DFT results

Q: What does r2SCAN ΔSCF on r2SCAN+rVV10 geometries give for a surface Ni atom (bonded to 3 Si, and to N of the adsorbate; 0.2 Å above the adsorbate-free surface's top heavy atom) beside reacted NF3 (split into N (on Ni and Si) and 3 × F (on Si)) on NiSi(010) (clean surface, Pnma indexing, b = shortest axis) (surface coverage 0.89 nm⁻²) (remark: its lab check passed, but had no case like this; the thin slab distorts; the surface is metastable, as it has a lower form; its calibration, in a metal, may not carry over; other products may be lower)?
A: The core-level Ni 2p3/2 binding energy (from the Fermi level, calibrated to one measured line) is 852.59 eV.

Q: What does r2SCAN ΔSCF on r2SCAN+rVV10 geometries give for a surface Ni atom (bonded to 6 Al and 4 Ni, and to Al of the adsorbate; 0.2 Å below the adsorbate-free surface's top heavy atom) beside intact adsorbed AlMeCl2 on clean NiAl(110) slab (surface coverage 1.08 nm⁻²) (remark: its lab check passed, but had no case like this)?
A: The core-level Ni 2p3/2 binding energy (from the Fermi level, calibrated to one measured line) is 853.19 eV, the core-level Ni 2p3/2 binding-energy shift (relative to the substrate's own line) is 0.32 eV, the initial-state part of the Ni 2p3/2 shift (relative to the substrate's own line) is 0.26 eV and the final-state (screening) part of the Ni 2p3/2 shift (relative to the substrate's own line) is 0.06 eV.